Q: What does r²SCAN give for SnAgLa₃ in C2/m, #12?
A: The electrons per atom (filled shells, Sn 5s) is 1.4, the band centre from the Fermi level (filled shells, Sn 5s) is -7.14 eV, the electrons per atom (filled shells, Sn 5p) is 2.8 and the band centre from the Fermi level (filled shells, Sn 5p) is -1.86 eV.

Task: estimate the r²SCAN result for GaNbHf in P4/nmm, #129.
Answer: electrons per atom (filled shells, Ga 4p) 2.4 and band centre from the Fermi level (filled shells, Ga 4p) -2.31 eV

Task: estimate the r2SCAN+U result for Zn2Co3O8 in P-1.
Answer: electrons per atom (filled shells, Zn 3d) 9.9, band centre from the valence band top (filled shells, Zn 3d) -4.73 eV, electrons per atom (filled shells, Co 3d) 6.9, band centre from the valence band top (filled shells, Co 3d) -3.55 eV, electrons per atom (filled shells, O 2p) 5.0 and band centre from the valence band top (filled shells, O 2p) -3.36 eV

Q: What does r2SCAN+U give for InMn₂O₅ in Cmcm, #63?
A: The electrons per atom (filled shells, Mn 3d) is 4.8, the band centre from the Fermi level (filled shells, Mn 3d) is -4.74 eV, the electrons per atom (filled shells, In 5s) is 0.5, the band centre from the Fermi level (filled shells, In 5s) is -6.65 eV, the electrons per atom (filled shells, In 5p) is 0.7 and the band centre from the Fermi level (filled shells, In 5p) is -5.15 eV.

Q: What does r2SCAN+rVV10 give for C₁₄H₁₈Fe in P1̄, #2?
A: The electrons per atom (filled shells, Fe 3d) is 6.7, the band centre from the valence band top (filled shells, Fe 3d) is -1.55 eV, the electrons per atom (filled shells, C 2p) is 3.2, the band centre from the valence band top (filled shells, C 2p) is -6.82 eV, the electrons per atom (filled shells, H 1s) is 0.6 and the band centre from the valence band top (filled shells, H 1s) is -6.58 eV.

Task: estimate the r2SCAN+U result for VSnSbO₆ in P3̄1c, #163.
Answer: electrons per atom (filled shells, Sn 5s) 0.7, band centre from the valence band top (filled shells, Sn 5s) -8.33 eV, electrons per atom (filled shells, Sn 5p) 0.9, band centre from the valence band top (filled shells, Sn 5p) -5.86 eV, electrons per atom (filled shells, V 3d) 3.1 and band centre from the valence band top (filled shells, V 3d) -2.19 eV

Task: estimate the r2SCAN+rVV10 result for PdBa₄SI₂ in P2/m, #10.
Answer: electrons per atom (filled shells, Ba 5p) 6.0, band centre from the Fermi level (filled shells, Ba 5p) -14.64 eV, electrons per atom (filled shells, Pd 4d) 9.7, band centre from the Fermi level (filled shells, Pd 4d) -3.05 eV, electrons per atom (filled shells, S 3p) 5.4 and band centre from the Fermi level (filled shells, S 3p) -3.91 eV

Task: estimate the r²SCAN result for La6RuAg5 in Cmmm.
Answer: electrons per atom (filled shells, Ag 4d) 9.7 and band centre from the Fermi level (filled shells, Ag 4d) -5.09 eV

Task: estimate the r²SCAN result for Al₂Au₃CuZr₂ in P3m1, #156.
Answer: electrons per atom (filled shells, Al 3p) 2.7 and band centre from the Fermi level (filled shells, Al 3p) -3.40 eV

Task: estimate the r²SCAN result for Sc5Pd4Ga in P4/mmm.
Answer: electrons per atom (filled shells, Ga 4p) 2.5 and band centre from the Fermi level (filled shells, Ga 4p) -2.46 eV

Task: estimate the r²SCAN result for K₃GeO₃NH₂ in P1̄, #2.
Answer: electrons per atom (filled shells, O 2p) 5.2, band centre from the valence band top (filled shells, O 2p) -1.02 eV, electrons per atom (filled shells, N 2p) 4.4, band centre from the valence band top (filled shells, N 2p) -3.64 eV, electrons per atom (filled shells, H 1s) 0.4 and band centre from the valence band top (filled shells, H 1s) -6.02 eV

Task: estimate the r²SCAN result for Zr4SbN2S in P-6m2.
Answer: electrons per atom (filled shells, N 2p) 4.1, band centre from the Fermi level (filled shells, N 2p) -5.35 eV, electrons per atom (filled shells, S 3p) 4.6 and band centre from the Fermi level (filled shells, S 3p) -5.51 eV